DFT results

According to transition-state theory on r2SCAN+rVV10, the reaction MoO2(acac)* + H2 → MoHO2* + Hacac on β-Si3N4(0001) with 6.0 OH and 6.0 NH per nm², carrying the product of O-H* + MoO2(acac)2 → O-MoO2(acac)* + Hacac (1.50 nm² cell, gas at 10 Pa) (remark: not checked against measurements; the slab has a lower form) has a log10 of the net turnover frequency in s⁻¹ at 150 °C, neglecting competing reactions of -14.8, a log10 of the net turnover frequency in s⁻¹ at 250 °C, neglecting competing reactions of -10.6, a log10 of the net turnover frequency in s⁻¹ at 350 °C, neglecting competing reactions of -8.1 and a log10 of the net turnover frequency in s⁻¹ at 450 °C, neglecting competing reactions of -6.5.
At the transition-state theory on optB88-vdW//r2SCAN+rVV10 level, the reaction O-[C4H12NSi]* + HfCp(NMe2)3 → O-Hf(C5H5)(NMe2)2* + [C4H12NSi]NMe2 (HfCp(NMe2)3 = (cyclopentadienyl)tris(dimethylamido)hafnium) at a full inhibitor layer of bis(dimethylamino)dimethylsilane (bound by SiMe2(NMe2)2 + H* → SiC4H12N* + C2H7N; 2.1 per nm²), less one molecule per cell, on amorphous SiO2 with 4.1 OH per nm² (1.45 nm² cell, gas at 10 Pa) (remark: not checked against measurements; one patch of a glass that a learned potential made; the reference layer relaxed to a lower form; the slab has a lower form; with estimated vibrations) shows a log10 of the net turnover frequency in s⁻¹ at 150 °C, neglecting competing reactions of -16.0, a log10 of the net turnover frequency in s⁻¹ at 250 °C, neglecting competing reactions of -13.5 and a log10 of the net turnover frequency in s⁻¹ at 350 °C, neglecting competing reactions of -11.8.
According to transition-state theory on r2SCAN+rVV10, the reaction C3H7ClSi* → C3H7* + ClSi* at a full inhibitor layer of trichloro(propyl)silane (bound by Si(nPr)Cl3 → SiC3H7Cl* + 2 Cl*; 1.3 per nm²) on bare (0001) face of ruthenium (1.57 nm² cell) (remark: this method missed its lab check on layers' densities and losses; a higher saddle may lie on the way; an unconfirmed saddle; the product can fall back, so it assumes a further step that takes 1 s; the products may lie far above their lowest places; with estimated vibrations) has a log10 of the net turnover frequency in s⁻¹ at 150 °C, neglecting competing reactions of -2.8, a log10 of the net turnover frequency in s⁻¹ at 250 °C, neglecting competing reactions of -2.3, a log10 of the net turnover frequency in s⁻¹ at 350 °C, neglecting competing reactions of -1.9 and a log10 of the net turnover frequency in s⁻¹ at 450 °C, neglecting competing reactions of -1.7.
According to transition-state theory on rev-vdW-DF2//r2SCAN+rVV10, the reaction Mo(NtBu)2(NMe2)* + H2 → MoH(NtBu)(NHtBu)(NMe2)* on non-crystalline Al$_2$O$_3$ with 7.2 OH groups per square nanometre and Mo(=NtBu)2(NMe2) grafted onto O by dimethylamine elimination between Mo(=NtBu)2(NMe2)2 and a surface O-H group (2.22 nm² cell, gas at 10 Pa) (remark: not checked against measurements; one patch of a glass that a learned potential made; the precursor's own reaction is doubtful; the product can fall back, so it assumes a further step that takes 1 s; the slab has a lower form; with estimated vibrations) has a log10 of the net turnover frequency in s⁻¹ at 150 °C, neglecting competing reactions of -15.6, a log10 of the net turnover frequency in s⁻¹ at 250 °C, neglecting competing reactions of -12.2, a log10 of the net turnover frequency in s⁻¹ at 350 °C, neglecting competing reactions of -11.6 and a log10 of the net turnover frequency in s⁻¹ at 450 °C, neglecting competing reactions of -11.6.
According to transition-state theory on rev-vdW-DF2//r2SCAN+rVV10, the reaction Ru(EtCp)(NC4H4) → C11H12NRu* + H* (by C-H scission; Ru(EtCp)(NC4H4) = (ethylcyclopentadienyl)(pyrrolyl)ruthenium) on bare W(110) (1.13 nm² cell, gas at 10 Pa) (remark: this method missed its lab check on sticking probabilities; assumes that the H is carried off; crowded by its periodic images; the adsorbed molecule has a nearly broken bond; with estimated vibrations) has a log10 of the net turnover frequency in s⁻¹ at 150 °C, neglecting competing reactions of -1.5, a log10 of the net turnover frequency in s⁻¹ at 250 °C, neglecting competing reactions of 1.2, a log10 of the net turnover frequency in s⁻¹ at 350 °C, neglecting competing reactions of 3.1 and a log10 of the net turnover frequency in s⁻¹ at 450 °C, neglecting competing reactions of 3.9.
According to transition-state theory on optB88-vdW//r2SCAN+rVV10, the reaction SiMe2(tBu)(NMe2) → C8H20NSi* + H* (by C-H scission, on the surface's metal atoms; SiMe2(tBu)(NMe2) = (tert-butyl)(dimethylamino)dimethylsilane) on bare TiN(100) (1.16 nm² cell, gas at 10 Pa) (remark: r2SCAN+rVV10 missed its lab check on sticking probabilities; assumes that the H is carried off; with estimated vibrations) has a log10 of the net turnover frequency in s⁻¹ at 150 °C, neglecting competing reactions of -11.1, a log10 of the net turnover frequency in s⁻¹ at 250 °C, neglecting competing reactions of -9.5, a log10 of the net turnover frequency in s⁻¹ at 350 °C, neglecting competing reactions of -8.4 and a log10 of the net turnover frequency in s⁻¹ at 450 °C, neglecting competing reactions of -7.6.
According to transition-state theory on HSE06-D3(BJ)//r2SCAN+rVV10, the reaction Hf(NEtMe)4 → HfC12H32N4(H)* (in which the surface's O-H bond parts, with what it took from the surface in brackets; Hf(NEtMe)4 = tetrakis(ethylmethylamido)hafnium) at a full inhibitor layer of acetylacetone (enol) (bound by Hacac + OH* → C5H7O2* + H2O; 3.3 per nm²) on amorphous HfO2 with 6.7 OH per nm² (1.19 nm² cell, gas at 10 Pa) (remark: not checked against measurements; a product has no bond to the surface, and might desorb; crowded by its periodic images; one patch of a glass that a learned potential made; the product can fall back, so it assumes a further step that takes 1 s; with estimated vibrations) has a log10 of the net turnover frequency in s⁻¹ at 150 °C, neglecting competing reactions of -27.9, a log10 of the net turnover frequency in s⁻¹ at 250 °C, neglecting competing reactions of -26.4 and a log10 of the net turnover frequency in s⁻¹ at 350 °C, neglecting competing reactions of -25.4.